defect complex V_O + 2 F near the heterointerface of an amorphous HfO2 film on amorphous SiO2, 2.0 Å into the a-HfO2 from interface 1
functional: HSE06
remark: one site in one model; the defect moves or rebonds away from this site; a lower structure may be missing; not checked against measurements
passivation reaction energy at the midgap Fermi level of amorphous HfO2, chemical potential set by F2 molecules (negative if exothermic): -7.84 eV
passivation energy, 2 HF in and H2 out, exothermic < 0, Fermi level at amorphous HfO2 mid-gap: -2.03 eV